rev-vdW-DF2 predicts that an ordered monolayer of the carboxylic acid C9H18O2 (R-COOH → RCOO* + H*, R = octyl, H* on a surface anion) on clean TiO2 anatase (101) (1-molecule cell, 2.58 molecules/nm²) has a number of gauche defects in the chains of 0 per cell, a mean number of adsorbate–substrate bonds of 2 per molecule and an avg. bond length, adsorbate O to substrate Ti of 2.07 angstrom. rev-vdW-DF2 predicts that an ordered monolayer of the phosphonic acid C8H19O3P (R-PO(OH)2 → RPO3H* + ½ H2, R = octyl) on clean molybdenum (110) surface (2-molecule cell, 4.09 molecules/nm²) has a number of gauche defects in the chains of 0 per cell, a mean number of adsorbate–substrate bonds of 3.5 per molecule and an avg. bond length, adsorbate O to substrate Mo of 2.30 angstrom. rev-vdW-DF2 predicts that an ordered monolayer of the thiol C4H10S (R-SH → RS* + H*, R = butyl, H* on a surface anion) on bare wurtzite ZnO(10-10) (2.98 molecules per nm², 1 per cell) has a number of gauche defects in the chains of 0 per cell, a mean number of adsorbate–substrate bonds of 2 per molecule and an avg. bond length, adsorbate S to substrate Zn of 2.40 angstrom. rev-vdW-DF2 predicts that an ordered monolayer of the thiol C12H26S (R-SH → RS* + ½ H2, R = dodecyl) on clean gold (111) surface (2-molecule cell, 5.49 molecules/nm²) (remark: without the metal adatoms that real thiolates bind; without the herringbone reconstruction) has a number of gauche defects in the chains of 0 per cell, a mean number of adsorbate–substrate bonds of 1.5 per molecule and an avg. bond length, adsorbate S to substrate Au of 2.45 angstrom. rev-vdW-DF2 predicts that an ordered monolayer of the alkene C13H26 (Si-H* + R-CH=CH2 → Si-CH2CH2R*, R = undecyl) on H-terminated Si(111) (one H per surface Si atom) (2-molecule cell, 3.91 molecules/nm²) has a number of gauche defects in the chains of 0 per cell, a mean number of adsorbate–substrate bonds of 1 per molecule and an avg. bond length, adsorbate C to substrate Si of 1.92 angstrom. rev-vdW-DF2 gives an ordered monolayer of the amine C4H11N (R-NH2 → RNH2*, R = butyl) on clean tungsten (110) surface (2-molecule cell, 4.04 molecules/nm²) a number of gauche defects in the chains of 0 per cell, a mean number of adsorbate–substrate bonds of 1 per molecule and an avg. bond length, adsorbate N to substrate W of 2.31 angstrom. rev-vdW-DF2 gives an ordered monolayer of the thiol C11H24OS (R-SH → RS* + H*, R = 11-hydroxyundecyl, H* on a surface anion) on bare monoclinic WO3(001) (1.84 molecules per nm², 1 per cell) (remark: protons moved, so the layer isn't quite the equation's product) a number of gauche defects in the chains of 0 per cell, a mean number of adsorbate–substrate bonds of 1 per molecule and a S_ads–W_surf bond distance of 2.81 angstrom. rev-vdW-DF2 predicts that an ordered monolayer of the sulfonic acid C10H5F17O3S (R-SO3H → RSO3* + H*, R = 1H,1H,2H,2H-perfluorodecyl, H* on a surface anion) on bare monoclinic HfO2(-111) (3.44 molecules per nm², 3 per cell) has a number of gauche defects in the chains of 0 per cell, a mean number of adsorbate–substrate bonds of 2 per molecule and an avg. bond length, adsorbate O to substrate Hf of 2.25 angstrom.